Calculated properties

Calculations on a tantalum vacancy in LiTaO3 (#62) with DFT-HSE06 yield a transition level above valence band (0/-1) of 1.54 eV, a transition level below conduction band (0/-1) of 2.70 eV, a transition level above valence band (-1/-5) of 1.96 eV and a transition level below conduction band (-1/-5) of 2.28 eV. Calculations on a hydrogen interstitial in SrAl2Se4 (#66) with DD-RSH-CAM yield a transition level above valence band (+1/-1) of 2.52 eV and a transition level below conduction band (+1/-1) of 2.25 eV. With r2SCAN with HSE06 band edges, we obtain for antimony-site selenium in Pa3Rh3Sb4 (#220) (remark: further charges may be stable) a transition level above valence band (+1/0) of 0.89 eV and a transition level below conduction band (+1/0) of 0.02 eV. Calculations on antisite vanadium on the lanthanum sublattice in m-LaVO4 with DFT-HSE06 (remark: further charges may be stable) yield a transition level above valence band (-1/-2) of 4.67 eV and a transition level below conduction band (-1/-2) of 0.48 eV. Calculations on Si on Al's site in InAlSb2 (I-42d) with DFT-HSE06 yield a transition level above valence band (+1/0) of 1.33 eV and a transition level below conduction band (+1/0) of 0.00 eV. Calculations on a calcium vacancy in calcio-olivine (Ca2SiO4) (position 4a, x/a = 0, y/b = 0, z/c = 0) with r2SCAN with HSE06 band edges (remark: further charges may be stable) yield a transition level above valence band (-1/-2) of 2.40 eV and a transition level below conduction band (-1/-2) of 3.52 eV. Calculations on a hydrogen interstitial in GaAl3Sb4 (#215) with r2SCAN+rVV10 with HSE06 band edges yield a transition level above valence band (+1/-1) of 0.54 eV and a transition level below conduction band (+1/-1) of 0.58 eV. With r2SCAN with HSE06 band edges, we obtain for oxygen-site fluorine in Sr2GeO4 (#14) (Wyckoff 4e, x = 0.14, y = 0.17, z = 0.14) a transition level above valence band (+1/-1) of 3.86 eV and a transition level below conduction band (+1/-1) of 1.66 eV.